* intermediate in the aqueous cleavage of the W-O bond of WO2(OH)-OWO2OH (a cluster model of WO3) by NH2OH (by its O), 3 further explicit waters, etchant at 1 mol/L, a path on which the metal first binds the new group; at this point: with the bond whole and a new group other than water on the metal: ωB97M-V/SMD//B3LYP-D4 W-O WBO (bond to leaving group) 0.75, IAO partial charge of the central W 2.04 e, IAO charge on the leaving O -0.83 e
* a free-standing (001) film of 6 cation layers cut from monoclinic (P21/c) Hf0.5Zr0.5O2, Hf and Zr in alternate planes, 2×1 cell, bare, doped with 1 Sr for Hf and 1 O vacancy per 53 Å² cell, dopants in the outermost cation layer at the face with the lower vacuum level before doping: one-shot HSE06 on r2SCAN+rVV10 orbitals and geometries (remark: not checked against measurements; includes a lasting rearrangement of the host; the k-mesh can miss a band edge) ionisation energy at the face with the higher vacuum level before doping 8.73 eV, IE on the side of the slab with the lower vacuum level before doping 6.96 eV, EA on the side with the higher vacuum level before dopant incorporation 3.84 eV, EA of the face with the lower vacuum level before doping 2.07 eV, computed electronic band gap (counting any surface states) 4.89 eV
* Ir(111), with a quarter layer of O in fcc hollows (2×2), surface Ir atom (bonded to 9 Ir, and to S of the adsorbate; 1.1 Å below the adsorbate-free surface's top heavy atom) beside reacted SOCl2 (split into ClOS (on Ir and O) and Cl (on Ir)), coverage 0.98 per nm²: r2SCAN ΔSCF on r2SCAN+rVV10 geometries (remark: other products may be lower) Ir 4f7/2 binding energy (referenced to the Fermi level, calibrated to one measured line) 60.67 eV, ΔE_B(Ir 4f7/2) relative to the substrate line -0.14 eV, Ir 4f7/2 XPS shift due to initial-state effects, measured from the substrate's own peak -0.32 eV, final-state contribution to the Ir 4f7/2 core-level shift relative to the substrate peak 0.18 eV
* tantalum (Ta) (space group Im3̄m, no. 229), Os_Ta at the 1/2⟨111⟩ screw dislocation, 1/2⟨111⟩ dislocation, line along ⟨111⟩, one defect every 8.5 Å along the dislocation: RPBE on PBEsol geometries (remark: the same calculation in r2SCAN missed its lab check; only the best place tried, as it's hardly bound or is repelled) dislocation binding energy E_b (E_b > 0 means attraction) -0.03 eV
* free-standing ZrO₂ slab (parent phase: tetragonal P42/nmc, orientation: (112), cation layers: 8), Miller indices referred to a 3.6 × 3.6 × 5.2 Å cell, 3 H₂O adsorbed per 37 Å² surface cell on each side: r2SCAN on r2SCAN+rVV10 geometries (remark: the same calculation in r2SCAN+rVV10 missed its lab check; the bare film is only metastable; it may have no barrier to the lower form; only metastable) average adsorption energy E_ads per H₂O molecule, referenced to the clean slab (negative if favourable) -1.476 eV
* otherwise clean InAs(110) surface, reaction Al(CH3)2* → AlCH3* + CH3* (decomposition of an adsorbed fragment; the group's CH3 moves to a surface In atom that is bonded to its site, and its Al atom bonds to a surface As atom that is two bonds from its site) at two bonded surface atoms (In-CH3 and As-Al(CH3)2), 1.57 nm² simulation cell: r2SCAN+rVV10 (remark: the surface rearranged as it relaxed) formed C-In bond length in the final state (FS) 2.17 Å, formed Al-As bond length in the final state (FS) 2.51 Å
* reaction NiCp(NO)* → Ni(Cp)* + NO* on Ni-terminated δ-Ni2Si(100) (axes b < a < c) precovered with 13.4 Si per nm², periodic surface cell of 1.05 square nanometres: harmonic transition-state theory on optB88-vdW//rev-vdW-DF2 (remark: the same calculation in rev-vdW-DF2 missed its lab check on clean surfaces' barriers; an adsorbed state may be short-lived; may be too fast, as any rise to the separated fragments isn't counted) log10(k_f/s⁻¹) at 200 °C 6.1, log10(k_f/s⁻¹) at 300 °C 7.3, log10(k_f/s⁻¹) at 400 °C 8.2
* reaction RuCp2* → Ru(Cp)* + (Cp)* on Al-terminated RuAl(100) precovered with 3.1 CH3CH(CH2)CH3 per nm², periodic surface cell of 1.61 square nanometres: harmonic transition-state theory on RPBE//rev-vdW-DF2 (remark: DFT didn't follow the whole path; may be too fast, as any rise to the separated fragments isn't counted; the reactant is unbound in this method, so this means little) log10(k_f/s⁻¹) at 200 °C -22.1, log10(k_f/s⁻¹) at 300 °C -16.0, log10(k_f/s⁻¹) at 400 °C -11.7
* In-Zn-O in the amorphous phase (In:Zn at. ratio 1:1), O atom (bonded to 3 In and 1 Zn; to 2 In and 1 Zn without the defect; 3.54 Å from the defect) at an O vacancy holding one H (charge -1; as H on metal; the missing O was bonded to 1 In and 3 Zn; nearest metals Zn at 2.2 Å, Zn at 2.2 Å, Zn at 2.2 Å, In at 2.3 Å and Zn at 2.7 Å): LAK on r2SCAN geometries (remark: such values missed their lab check; a learned potential made the glass; it may ionize in a larger cell; metals trap two of the electrons, and in HSE06 such forms are almost never as stable as charge +1) ¹⁷O C_Q 2.37 MHz
* zinc-blende-type AlN alloyed with Ga and Lu at cation fractions of 12.5% and 12.5%, respectively, zero pressure, one Al₃₆Ga₆Lu₆N₄₈ SQS: r2SCAN (remark: not checked against measurements) lattice constant a 4.478 Å
* Mo at the Ir/SiO₂ coincidence phase boundary, (111) plane of Ir against the O-terminated (0001) plane of α-quartz SiO₂, 0.83 nm² of interface per solute atom, surface cell ratio 13:4, relative rotation 13.9°, residual SiO₂ strain -0.4% / -0.4%: PBEsol (remark: the same calculation in r2SCAN missed its lab check; an idealized interface, with no sites tried inside the SiO2; the partner has distorted; the fracture surfaces are metastable; the bare oxygen-rich face may have a lower form) Rice-Wang strengthening energy per solute atom (positive = strengthening, negative = embrittling), solute remaining on the Ir surface 0.83 eV
* wurtzite ZnO (space group P63mc), Ir on Zn's site, charge 0, spin 3/2, about C3v symmetry, nucleus: O with 4 Zn at 1.96 to 1.98 Å, 5.02 Å from the atom with the most spin, mean of 6 alike: PBEsol on HSE06 geometries (remark: the sign means little, as η is near 1) quadrupolar coupling constant χ of oxygen-17 0.11 MHz
* HCl-covered rutile GeO₂(110) (5.6 HCl/nm², initially bare), in-plane supercell area: 1.07 nm2: r2SCAN+rVV10 (remark: sensitive to the slab's thickness) valence band edge of the top half of the slab, referenced to the vacuum level -7.03 eV, lowest unoccupied eigenvalue of the upper half of the slab, aligned to the vacuum level -5.20 eV
* AlSb:Be (F-43m, N_Be = 5.4×10²⁰ cm⁻³, 3.12% of Al sites), neutral dopant in a periodic supercell, lattice parameters fixed at undoped r2SCAN+rVV10 values, -43m site symmetry: r2SCAN (remark: not checked against measurements) mean Be nearest-neighbour bond length 2.492 Å, displacement of the Be atom from its ideal lattice site 0.00 Å, average first-shell distance around the replaced atom in the undoped lattice 2.667 Å
* GaN (space group P63mc), B on Ga's site at the threading edge (a-type) dislocation, Burgers vector 1/3⟨11-20⟩, line along [0001], glide plane (1-100), core structure: 8 ring, one defect per 10.4 Å of line: HSE06 on r2SCAN geometries (remark: not checked against measurements) ground-state charge of the core-segregated defect with E_F at the middle of the band gap 0.00 e, equilibrium charge state q in the bulk for E_F = E_VBM + E_g/2 0.00 e
* otherwise clean GaAs(110), reaction H2(g) + Cl* → H* + HCl(g) (exchange with a surface group; the molecule's H atom bonds to the surface group's Cl atom, and the rest of the molecule stays on the surface) at a surface Ga atom, a neighbouring As bears H, 1.35 nm² cell: RPBE//r2SCAN+rVV10 (remark: not checked against measurements) E_ads before reaction (negative = bound) 0.06 eV, ΔE_rxn from the separated reactants to the separated products 0.89 eV
* adlayer of dmap on Al-terminated Ni2Al3(10-11), 1.93 nm² cell, dmap: 1-dimethylamino-2-propoxide: rev-vdW-DF2 WF at 0.5 per nm² 3.18 eV, q_Bader per adsorbate (average, 0.5 nm⁻²) -1.05 e, WF at 1.0 per nm² 2.64 eV, q_Bader per adsorbate (average, 1.0 nm⁻²) -1.07 e, WF at 1.6 per nm² 2.25 eV, q_Bader per adsorbate (average, 1.6 nm⁻²) -1.08 e
* interstitial fluorine in amorphous indium gallium zinc oxide (In:Ga:Zn = 1:1:2), charge -1, as a fluoride ion, with F bonded to Zn at 1.95 Å, Ga at 2.00 Å, Zn at 2.47 Å: r2SCAN (remark: a learned potential made the glass) highest harmonic LVM wavenumber of the defect in a rigid host 444 cm-1, Bader charge on that F atom -0.80 e
* gaseous PBr3, name: phosphorus tribromide: binary-encounter-Bethe (BEB) theory on G0W0 levels//ωB97X-D3(BJ) (remark: not checked against measurements) total electron-impact ionization cross section Q_ion(70 eV) 16.2 Å², total electron-impact ionization cross section Q_ion(100 eV) 15.0 Å², total electron-impact ionization cross section Q_ion(200 eV) 11.1 Å², total electron-impact ionization cross section Q_ion(500 eV) 6.17 Å², total electron-impact ionization cross section Q_ion(1000 eV) 3.65 Å²
* copper (Cu) (space group Fm3̄m, no. 225), ordered substitutional alloy with Mo occupying 1/16 of the Cu sites, charge-neutral Cu₁₅Mo supercell (Im-3m) under uniaxial tensile stress along [110]: r2SCAN (remark: run without spin, though a magnetic state lies lower at the highest stress) transverse strain along [001] at 8.1% tensile strain -8.7 %, transverse strain along [001] at 8.8% tensile strain -9.6 %, transverse strain along [001] at 10% tensile strain -11.9 %
* cubic indium oxide, Mo–Ga defect pair (MoIn–GaIn), charge +1, spin 1, on the In site with 6 O at a mean 2.18 Å and the In site with 6 O at a mean 2.19 Å, about C1 symmetry, nucleus: Mo with 6 O at 2.00 to 2.17 Å, part of the defect and with the most spin: PBEsol on HSE06 geometries (remark: transition-metal guests' couplings missed their lab check; not a gapped ground state in this method; the orbital term is left out, and may be large) ⁹⁵Mo Fermi contact coupling 44.1 MHz, anisotropic ⁹⁵Mo hyperfine constant b (A∥ = a + 2b) -8.25 MHz
* Si₄O₅N₂ on (001) silicon, Si atom (bonded to 2 O at 1.63 Å, 1 N at 1.71 Å and 1 S at 2.10 Å; bonded to the added S; 2.7 Å into the amorphous Si4O5N2 from the interface) at an N dangling bond (backed by two Si) with S in place of the N (charge 0; 4.0 Å into the amorphous Si4O5N2 from the interface) in a stack: HSE06 ΔSCF (remark: atoms' shifts narrowly missed their lab check; one small model of the interface; the frozen core made Si's shifts 12% too large in test molecules; includes this model's interface dipole) binding-energy shift of the Si 2p photoemission line from its mean position in the defect-free Si interior 3.02 eV
* SiO₂(101) (α-cristobalite, 4.9 single silanols/nm²), band of the O-H stretch of OH bonded to Hf and Si (one mode per cell) at the reacting site before the step Hf-O-H* + Zr(NMe2)4 → Hf-O-Zr(NMe2)3* + HNMe2 (earlier: HfCl4 binds at O-H and loses Cl as HCl, then H2O replaces the grafted group's Cl with OH, releasing HCl (three times)), slab model with a cell area of 1.6 nm²: rev-vdW-DF2 ⟨d⟩ of the stretching bonds 0.979 Å
* beta-silicon nitride (space group P6₃/m, no. 176), Si–Hf defect pair (SiN–HfSi), charge 0, spin 1/2, on the N site with 3 Si at a mean 1.74 Å, about C1 symmetry, nucleus: Si with 4 N at 1.71 to 1.73 Å, 5.14 Å from the atom with the most spin: HSE06 (remark: the isotropic part lacks core polarization) ²⁹Si Fermi contact term -10.9 MHz, b(²⁹Si) (A∥ = a + 2b) -0.85 MHz